Calculated properties

B2 AgMg, at 5 GPa by r²SCAN -> mean density of states in a window of roughly ±0.2 eV centred on E_F 0.265 states/eV per atom, average Fermi velocity 13.50 10⁵ m/s, isotropically averaged Drude plasma energy 8.790 eV, direction-averaged ρλ 9.015 10⁻¹⁶ Ω m²
MoTa2N3 in P-6m2 by PBEsol -> mean density of states in a window of roughly ±0.2 eV centred on E_F 0.385 states/eV per atom, shear modulus (VRH average) 205.9 GPa, Young's modulus (Voigt–Reuss–Hill average) 519.7 GPa, elastic modulus C11 642.4 GPa, elastic modulus C12 188.3 GPa, elastic modulus C13 217.2 GPa
alpha-Zr in P63/mmc by LDA -> mean density of states in a window of roughly ±0.2 eV centred on E_F 1.159 states/eV per atom, average Fermi velocity 3.355 10⁵ m/s
AlCu3 in Pm-3n by PBEsol -> mean density of states in a window of roughly ±0.2 eV centred on E_F 0.265 states/eV per atom